reaction [In(C3H4N2)(H2O)5]³⁺ + C3H4N2 ⇌ [In(C3H4N2)2(H2O)4]³⁺ + H2O in aqueous solution, ligand, in any protonation state: imidazole by ωB97M-V/SMD//B3LYP-D4 with no outer waters (remark: this method missed its lab check; the method's mean absolute error on like measurements is 8.1 log units) → log₁₀ K_bind (25 °C) 4.5, standard reaction Gibbs energy at 25 °C -25.7 kJ/mol
aqueous equilibrium [AuCl2]⁻ + Cl⁻ ⇌ [AuCl3]²⁻ by LC-ωPBE-D3(BJ)/SMD//B3LYP-D4 with no outer waters (remark: the same calculation in ωB97M-V/SMD missed its lab check; the method's mean absolute error on like measurements is 8.8 log units) → log₁₀ K_bind (25 °C) -10.7
anation of aqueous [FeF(H2O)5]²⁺ by F⁻ yielding [FeF2(H2O)4]⁺ + H2O by r2SCAN-D4/SMD//B3LYP-D4 with 12 explicit outer waters (remark: the same calculation in ωB97M-V/SMD missed its lab check; the method's mean absolute error on like measurements is 1.9 log units) → log₁₀ K_bind (25 °C) 5.6
aqueous complexation of [Sc(H2O)7]³⁺ with the dianion C2H6O7P2²⁻ yielding [Sc(C2H6O7P2)(H2O)5]⁺ plus 2 H2O, ligand, in any protonation state: 1-hydroxyethane-1,1-diphosphonate by r2SCAN-D4/SMD//B3LYP-D4 with no outer waters (remark: the same calculation in ωB97M-V/SMD missed its lab check; the method's mean absolute error on like measurements is 8.8 log units) → log₁₀ K_bind (25 °C) 22.2
reaction [Bi(H2O)8]³⁺ + NH2OH ⇌ [Bi(NH2OH)(H2O)7]³⁺ + H2O in aqueous solution, ligand, in any protonation state: hydroxylamine by LC-ωPBE-D3(BJ)/SMD//B3LYP-D4 with no outer waters (remark: the same calculation in ωB97M-V/SMD missed its lab check; the method's mean absolute error on like measurements is 8.8 log units) → log₁₀ K_bind (25 °C) 3.8
the aqueous equilibrium [Fe(H2O)6]²⁺ + C6H4O2²⁻ ⇌ [Fe(C6H4O2)(H2O)4] + 2 H2O, ligand, in any protonation state: catecholate by PBE0-D3(BJ)/SMD//B3LYP-D4 with no outer waters (remark: the same calculation in ωB97M-V/SMD missed its lab check; the method's mean absolute error on like measurements is 8.8 log units) → log₁₀ K_bind (25 °C) 24.0
complex formation in water (C5H7O2⁻ + [Bi(H2O)8]³⁺ ⇌ [Bi(C5H7O2)(H2O)6]²⁺ + 2 H2O), ligand, in any protonation state: acetylacetonate by PBE0-D3(BJ)/SMD//B3LYP-D4 with no outer waters (remark: the same calculation in ωB97M-V/SMD missed its lab check; the method's mean absolute error on like measurements is 8.8 log units) → log₁₀ K_bind (25 °C) 18.5
complex formation in water (HO2⁻ + [Y(H2O)8]³⁺ ⇌ [Y(HO2)(H2O)6]²⁺ + 2 H2O), ligand, in any protonation state: peroxide by ωB97M-V/SMD//B3LYP-D4 with no outer waters (remark: this method missed its lab check; the method's mean absolute error on like measurements is 8.1 log units) → log₁₀ K_bind (25 °C) 13.9, standard reaction Gibbs energy at 25 °C -79.3 kJ/mol
aqueous complexation of [Al(H2O)6]³⁺ with the dianion C2O4²⁻ yielding [Al(C2O4)(H2O)4]⁺ plus 2 H2O, ligand, in any protonation state: oxalate by ωB97M-V/SMD//B3LYP-D4 with no outer waters (remark: this method missed its lab check; the method's mean absolute error on like measurements is 8.1 log units) → log₁₀ K_bind (25 °C) 23.8, standard reaction Gibbs energy at 25 °C -135.8 kJ/mol
the aqueous equilibrium [Cu(C2H8N2)(H2O)]⁺ + C2H8N2 ⇌ [Cu(C2H8N2)2]⁺ + H2O, ligand, in any protonation state: ethylenediamine by ωB97M-V/SMD//B3LYP-D4 with 12 explicit outer waters plus a DLPNO-CCSD(T) correction found without them (remark: the same calculation in ωB97M-V/SMD missed its lab check; the method's mean absolute error on like measurements is 2.3 log units; a structure keeps a stray imaginary mode) → log₁₀ K_bind (25 °C) 6.8
conversion of aqueous [Ni(H2O)6]²⁺ to [Ni(CH2N5)(H2O)5]⁺ by uptake of CH2N5⁻ and loss of H2O, ligand, in any protonation state: 5-aminotetrazolate by r2SCAN-D4/SMD//B3LYP-D4 with no outer waters (remark: the same calculation in ωB97M-V/SMD missed its lab check; the method's mean absolute error on like measurements is 8.8 log units) → log₁₀ K_bind (25 °C) 7.1
the aqueous equilibrium [CeF5(H2O)2]⁻ + F⁻ ⇌ [CeF6]²⁻ + 2 H2O by ωB97M-V/C-PCM//B3LYP-D4 with no outer waters (remark: the same calculation in ωB97M-V/SMD missed its lab check) → log₁₀ K_bind (25 °C) 15.3
the aqueous equilibrium [SnF4(H2O)2] + F⁻ ⇌ [SnF5(H2O)]⁻ + H2O by DLPNO-CCSD(T)/CBS//B3LYP-D4 plus ωB97M-V/SMD solvation with no outer waters (remark: the same calculation in ωB97M-V/SMD missed its lab check; the method's mean absolute error on like measurements is 9.5 log units) → log₁₀ K_bind (25 °C) 22.3
reaction [Cu(H2O)4]⁺ + C5H8NO2⁻ ⇌ [Cu(C5H8NO2)(H2O)] + 3 H2O in aqueous solution, ligand, in any protonation state: L-prolinate by r2SCAN-D4/SMD//B3LYP-D4 with 12 explicit outer waters (remark: the same calculation in ωB97M-V/SMD missed its lab check; the method's mean absolute error on like measurements is 1.9 log units) → log₁₀ K_bind (25 °C) 6.6
reaction [La(HO2)2(H2O)5]⁺ + HO2⁻ ⇌ [La(HO2)3(H2O)3] + 2 H2O in aqueous solution, ligand, in any protonation state: peroxide by ωB97M-V/SMD//B3LYP-D4 with 12 explicit outer waters (remark: this method missed its lab check; the method's mean absolute error on like measurements is 1.8 log units) → log₁₀ K_bind (25 °C) 1.7, standard reaction Gibbs energy at 25 °C -9.4 kJ/mol
substitution equilibrium [SnCl(H2O)5]³⁺ + Cl⁻ ⇄ [SnCl2(H2O)4]²⁺ + H2O in aqueous medium by r2SCAN-D4/SMD//B3LYP-D4 with 12 explicit outer waters (remark: the same calculation in ωB97M-V/SMD missed its lab check; the method's mean absolute error on like measurements is 1.9 log units) → log₁₀ K_bind (25 °C) 2.8
equilibrium [WF5(H2O)](aq) + F⁻(aq) ⇌ [WF6]⁻(aq) + H2O by LC-ωPBE-D3(BJ)/SMD//B3LYP-D4 with no outer waters (remark: the same calculation in ωB97M-V/SMD missed its lab check; the method's mean absolute error on like measurements is 8.8 log units) → log₁₀ K_bind (25 °C) 23.3
the aqueous equilibrium [SiF4(H2O)2] + F⁻ ⇌ [SiF5(H2O)]⁻ + H2O by PBE0-D3(BJ)/SMD//B3LYP-D4 with 12 explicit outer waters (remark: the same calculation in ωB97M-V/SMD missed its lab check; the method's mean absolute error on like measurements is 2.2 log units) → log₁₀ K_bind (25 °C) 4.3
the aqueous equilibrium [Pb(H2O)6]²⁺ + C3H3N2⁻ ⇌ [Pb(C3H4N2)(OH)(H2O)2]⁺ + 3 H2O, ligand, in any protonation state: pyrazole by ωB97M-V/SMD//B3LYP-D4 with no outer waters (remark: this method missed its lab check; the method's mean absolute error on like measurements is 8.1 log units) → log₁₀ K_bind (25 °C) 15.2, standard reaction Gibbs energy at 25 °C -86.8 kJ/mol
aqueous complexation of [Ru(C6H4O2)(H2O)4]⁺ by C6H4O2²⁻ yielding [Ru(C6H4O2)2(H2O)2]⁻ + 2 H2O, ligand, in any protonation state: catecholate by LC-ωPBE-D3(BJ)/SMD//B3LYP-D4 with no outer waters (remark: the same calculation in ωB97M-V/SMD missed its lab check; the method's mean absolute error on like measurements is 8.8 log units) → log₁₀ K_bind (25 °C) 34.1
reaction [Al(H2O)6]³⁺ + CO3²⁻ ⇌ [Al(HCO3)(OH)(H2O)4]⁺ + H2O in aqueous solution, ligand, in any protonation state: carbonate by LC-ωPBE-D3(BJ)/SMD//B3LYP-D4 with no outer waters (remark: the same calculation in ωB97M-V/SMD missed its lab check; the method's mean absolute error on like measurements is 8.8 log units) → log₁₀ K_bind (25 °C) 28.9
the aqueous equilibrium [Pd(H2O)4]²⁺ + NH3 ⇌ [Pd(NH3)(H2O)3]²⁺ + H2O by ωB97M-V/SMD//B3LYP-D4 with no outer waters (remark: this method missed its lab check; the method's mean absolute error on like measurements is 8.1 log units) → log₁₀ K_bind (25 °C) 14.9, standard reaction Gibbs energy at 25 °C -85.0 kJ/mol
reaction [Au(H2O)2]⁺ + NO3⁻ ⇌ [Au(NO3)(H2O)] + H2O in water, ligand, in any protonation state: nitrate by ωB97M-V/SMD//B3LYP-D4 with 12 explicit outer waters (remark: this method missed its lab check; the method's mean absolute error on like measurements is 1.8 log units) → log₁₀ K_bind (25 °C) -0.1, standard reaction Gibbs energy at 25 °C 0.3 kJ/mol
the aqueous equilibrium [La(H2O)9]³⁺ + C3H2O4²⁻ ⇌ [La(C3H2O4)(H2O)8]⁺ + H2O, ligand, in any protonation state: malonate by ωB97M-V/SMD//B3LYP-D4 with no outer waters (remark: this method missed its lab check; the method's mean absolute error on like measurements is 8.1 log units) → log₁₀ K_bind (25 °C) 8.7, standard reaction Gibbs energy at 25 °C -49.5 kJ/mol